Crystal; Symmetry; Case; expt.; Functional; Remark; Result
LaAg2Al3; P6/mmm; -; -; WC; -; DOS near E_F (about ±0.2 eV) 0.312 states/eV per atom
Ca2P2O7 (dicalcium diphosphate); C2/m, #12; -; Ca2P2O7 (phase not stated): optical gap 8.3 eV; DD-RSH-CAM; -; calculated E_g 9.85 eV
Y2SeO5; Aem2; on the lattice of Bi2SeO5; -; HSE06+D3(BJ); -; calculated smallest valence-to-conduction band gap at the same k-point 5.587 eV
1T-manganese diselenide; -; biaxially strained by +0.75% in the (0001) plane; -; rVV10; -; lowest zone-centre optic mode frequency (negative when imaginary) 134.3 cm⁻¹
Sc2Se3 (scandium sesquiselenide); R-3c, #167; -; -; r²SCAN; -; volume per atom 24.3 Å³ per atom
Ga5Al2NAs6; R3m, #160; -; -; TM; doubtful: it includes the strain energy of another functional's geometry; formation energy per atom -0.22 eV per atom
Cd3Hg2SeTe4; R3m; -2.4% biaxial strain in the (10-10) plane, other dimensions held; -; Stillinger-Weber (force field); without LO-TO splitting; highest-frequency Γ mode without LO–TO splitting 244 cm⁻¹
MgHgZnCdTe4; Cm, #8; biaxially strained by -2% in the (010) plane; -; DD-PBE0; -; calculated E_g 1.30 eV